{"formula": "α-Al2O3", "sg": "R-3c", "case": "Mo on Al's site, charge +1, spin 1, about C1 symmetry, nucleus: Al with 6 O at 1.85 to 1.97 Å, 3.29 Å from the atom with the most spin", "xc": "PBEsol on HSE06 geometries", "remark": "the isotropic part lacks core polarization", "isotropic ²⁷Al HFCC [MHz]": 10.0, "b(²⁷Al) = (A_∥ − A_iso)/2 [MHz]": 0.94}
{"formula": "w-aluminium nitride", "case": "defect pair of N-site C and Al-site Si, charge +1, spin 1/2, about Cs symmetry, nucleus: Al with 4 N at 1.88 to 1.94 Å, 2.95 Å from the atom with the most spin", "xc": "PBEsol on HSE06 geometries", "remark": "the isotropic part lacks core polarization", "isotropic ²⁷Al HFCC [MHz]": 9.73, "b(²⁷Al) = (A_∥ − A_iso)/2 [MHz]": 0.45}
{"formula": "ordered Hf₀.₅Zr₀.₅O₂", "sg": "Pc, no. 7", "case": "defect pair of Zr-site Al and Hf-site Ga, polar orthorhombic phase, Hf and Zr in alternate (001) planes, charge -1, spin 1/2, about C1 symmetry, nucleus: Al with 6 O at 1.92 to 2.00 Å, part of the defect, 1.95 Å from the atom with the most spin", "xc": "hybrid DFT (HSE06)", "remark": "this charge is never the stable one; the isotropic part lacks core polarization", "isotropic ²⁷Al HFCC [MHz]": -24.5, "b(²⁷Al) = (A_∥ − A_iso)/2 [MHz]": 1.04}